Calculated properties

At the PET-OMat-S (machine-learned potential) level, RuGe4 [P3121] shows an energy of formation of -0.09 eV per atom.

According to r2SCAN meta-GGA, InCu₂Sb [P2₁/m, No. 11] has an energy of formation of 0.05 eV per atom.

At the MACE-MPA-0+D3(BJ) (machine-learned potential) level, ScBi₃Sb₂Te₉ [P3m1, No. 156] shows an energy of formation of -0.37 eV per atom.

At the r2SCAN+rVV10 level, Y4Al3N7 [R3m] (remark: doubtful: it includes the strain energy of another functional's geometry) shows an energy of formation of -1.55 eV per atom.

According to SevenNet-0 (machine-learned potential), Hf₃TaAu₈ [Immm, No. 71] has an energy of formation of -0.41 eV per atom.

At the r2SCAN meta-GGA level, MgSbTe₂I [C2/m, No. 12] shows an energy of formation of -0.66 eV per atom.

According to DFT-LDA, Lu4FeZn3 [P4/mmm] (remark: doubtful: it includes the strain energy of another functional's geometry) has an energy of formation of -0.27 eV per atom.

At the HSE06 hybrid DFT level, Ag₂HgSiSTe₃ [Cm, No. 8] shows an energy of formation of -0.25 eV per atom.

According to SG4, Lu₂Sc₆SbAs₇ [Imm2, No. 44] has an energy of formation of -1.33 eV per atom.

According to MACE-MPA-0 (machine-learned potential), Fe4Pd4Ni [I4/mmm] has an energy of formation of -0.03 eV per atom.

According to MS-B86bl, IrCo₂CuAl₄ [R3̄m, No. 166] (remark: doubtful: it includes the strain energy of another functional's geometry) has an energy of formation of -0.60 eV per atom.

At the DFT (PBEsol) level, Cd₃Hg₂Se₅ [Imm2, No. 44] shows an energy of formation of -0.41 eV per atom.

At the SCAN+rVV10 level, SrLiP [P6₃/mmc, No. 194] shows an energy of formation of -1.16 eV per atom.

According to MACE-MPA-0 (machine-learned potential), Pb2ErSbO6 [Fm-3m] has an energy of formation of -2.02 eV per atom.

According to r2SCAN-L, Co2AsO6 [P-31m] (remark: doubtful: it includes the strain energy of another functional's geometry) has an energy of formation of -1.10 eV per atom.

At the HSE06 hybrid DFT level, Sc₃Ir₂Ag₃ [P6̄2m, No. 189] shows an energy of formation of -0.61 eV per atom.

At the OFR2 level, TiVB2 [P21/c] (remark: doubtful: it includes the strain energy of another functional's geometry) shows an energy of formation of -0.85 eV per atom.

According to SCAN, ScGeSbS₄ [R3m, No. 160] (remark: doubtful: it includes the strain energy of another functional's geometry) has an energy of formation of -0.89 eV per atom.

At the SevenNet-0 (machine-learned potential) level, Zn₂Cd₃Se₃Te₂ [R3m, No. 160] shows an energy of formation of -0.57 eV per atom.

At the rev-vdW-DF2 level, NbW₃S₂Se₆ [P6̄m2, No. 187] shows an energy of formation of -0.71 eV per atom.

At the PET-OMat-S (machine-learned potential) level, MnPt₄Zn [P4/mmm, No. 123] (remark: not the ground state) shows an energy of formation of -0.36 eV per atom.

At the MACE-MPA-0 (machine-learned potential) level, SrTaSbO₆ [P312, No. 149] shows an energy of formation of -2.62 eV per atom.

According to MACE-MPA-0 (machine-learned potential), MnNi₂Mg₃ [P4/mmm, No. 123] (remark: not the ground state) has an energy of formation of 0.00 eV per atom.

According to SCAN+rVV10, Ba₄CdO₅ [I4/m, No. 87] has an energy of formation of -2.51 eV per atom.